Calculated properties

4H-GaSe (-2.4% biaxial strain parallel to (0001)) was studied in PBE+D3(BJ), where its strain normal to the (0001) plane equals 1.312 %.

Within DFT (PBEsol), rhombohedral GaAlNd2O6 [R-3, #148] (+3% biaxial strain parallel to (0001)) is found to have a strain normal to the (0001) plane of -1.904 %.

ReMoS2Te2 [P3m1] (-0.8% biaxial strain in the (0001) plane) was studied in PBE+D3(BJ), where its strain normal to the (0001) plane equals 0.500 %.

trigonal Ni4PtFe [P3m1, #156] (-0.5% biaxial strain parallel to (0001)) was studied in DFT (PBEsol), where its strain normal to the (0001) plane equals 0.378 %.